We ran r²SCAN+rVV10//PBE0-D3(BJ) on the gas-phase reaction Hdmap → CH3N(CH2)CH3 + CH3CHOH (Hdmap: 1-dimethylamino-2-propanol) (remark: not checked against measurements) and found that its Δ_rH(298 K) is 298.5 kJ/mol.
When polar orthorhombic (Pca21) Hf0.5Zr0.5O2 with Gd on 6.25% of the cation sites and compensating vacancies on 1.56% of the O sites (lattice-matched to the polar phase's (001) plane under -1% biaxial strain, own minimum-energy orientation, cation disorder from a single Hf15Zr15Gd2O63 SQS) is calculated with r²SCAN+rVV10 (remark: not checked against measurements), the energy relative to the polar orthorhombic Pca2_1 film is 0.0 meV per formula unit.
We ran r²SCAN ΔSCF on r²SCAN+rVV10 geometries on a Ru atom (bonded to 10 C) of intact adsorbed RuCp2 on clean RuAl(110) (adsorption density 1.00 nm⁻²) (remark: not checked against measurements; at best metastable, as a reacted form is lower; a charge-transfer final state, so the main line may lie higher; less sure for a transition metal in a compound) and found that its core-level Ru 3d5/2 binding-energy shift (relative to Ru bonded to 10 C in gaseous RuCp2, after adding the adsorbate-free surface's work function) is -0.55 eV and its final-state (screening) part of the Ru 3d5/2 shift (relative to Ru bonded to 10 C in gaseous RuCp2, after adding the adsorbate-free surface's work function) is -1.99 eV.
When substoichiometric polar Pca2_1 Hf0.5Zr0.5O2 with uncompensated oxygen vacancies occupying 1.56% of the O sublattice ((001) thin film under +2% epitaxial strain, equal biaxial, one Hf16Zr16O63 SQS supercell, single-domain, Cartesian 1 along the longest lattice vector of the polar cell, 3 along +P with fluorite as the zero of polarization) is calculated with r²SCAN (remark: not checked against measurements), the elastic tensor component C44 is 85 GPa, the elastic tensor component C55 is 66 GPa and the elastic tensor component C66 is 103 GPa.
When indium on the gallium site (In_Ga) in β-Ga2O3 (space group C2/m, No. 12) (4i lattice site bonded to 6 O, mean bond length 2.00 Å, formation energies referenced to the elements in their standard phases) is calculated with HSE06 (remark: not checked against measurements), the defect formation energy at mid-gap is 1.11 eV, the favoured charge state with the Fermi energy at the middle of the band gap is 0.00 e and the defect formation energy ΔH_D,q (q = 0, E_F = E_V) is 1.11 eV.
When Zn on Si's site next to a vacancy of Si in diamond cubic Si (space group Fd-3m) (charge -2, spin 1, about C3v symmetry, nucleus: Si with 4 Si at 2.35 to 2.37 Å, 2.37 Å from the atom with the most spin, mean of 6 alike) is calculated with r²SCAN on HSE06 geometries (remark: rough, as it's sensitive to the k-mesh; the isotropic part lacks core polarization), the isotropic hyperfine interaction with the ²⁹Si nucleus is -8.32 MHz and the ²⁹Si dipolar hyperfine coupling T (A∥ = a_iso + 2T) is -1.98 MHz.
We ran scalar-relativistic LDA on an isolated pair of neutral K and Rh atoms (lowest electronic state found, relative to the separate atoms) (remark: not checked against measurements) and found that its interaction energy at a separation of 1.2 Å is 40.68 eV, its interaction energy at a separation of 1.3 Å is 24.43 eV, its interaction energy at a separation of 1.4 Å is 13.92 eV, its interaction energy at a separation of 1.5 Å is 7.197 eV, its interaction energy at a separation of 1.6 Å is 3.007 eV and its interaction energy at a separation of 1.8 Å is -0.910 eV.
We ran optB88-vdW//rev-vdW-DF2 on the reaction Ru(chd)* → Ru(cyclo[CH2CHCHCHCHCH])* + H* on Ru(0001) (chd: 1,3-cyclohexadiene) (remark: this method puts whole depositions too far uphill) and found that its ΔE_rxn (species adsorbed separately) is -0.28 eV.
When an O vacancy in a stack of monoclinic HfO2(001) between Ti3AlC(001) electrodes (2.0 Å from the electrode's outer plane at interface 2, at a site bonded to 1 Al + 2 Hf, 7.5×10¹³ per cm²) is calculated with PBEsol (remark: one site in one model), the Bader electron transfer from the defect to the electrode is 0.60.
We ran RPBE on r²SCAN+rVV10 geometries on a shorted capacitor of polar (Pca21) Hf0.5Zr0.5O2 (001) between Ti-ended TiN(111) electrodes (8 cation planes thick, ordered alloy, rock-salt TiN strained to fit the film, abrupt single-domain model, polarization counted from cubic fluorite, with 1 O removed for each outermost cation at its top interface, polarized toward the top interface) (remark: the same calculation in HSE06 missed its lab check; a band edge is near the Fermi level in r2SCAN+rVV10, so carriers may spill into the film) and found that its electron injection barrier at the electrode from which the polarization points away is 0.72 eV, its electron Schottky barrier height with polarization pointing toward the interface is 0.14 eV, its Φ_p (P pointing away from the interface) is 3.40 eV and its hole injection barrier at the electrode to which the polarization points is 3.99 eV.
When gaseous SeMe⁺ (triplet, cation of: methylselenium) is calculated with ωB97M-V//ωB97X-D3(BJ) (remark: the singlet is spin-contaminated, so the true gap is probably about twice this), the electronic energy difference (singlet minus triplet) is 0.39 eV.
When the F-43m phase of SiGe with Sb-for-Ge substitution at 6.25% of the Ge positions (doping level 1.5×10²¹ cm⁻³) (ordered alloy, neutral dopants in a periodic supercell, undoped r2SCAN lattice parameters, without SOC) is calculated with TASK on r²SCAN geometries (remark: not checked against measurements; the sampled k-points may miss some valleys), the electron Fermi energy (E_F − E_c) with the donors replaced by host atoms and their electrons compensated by jellium is 0.376 eV.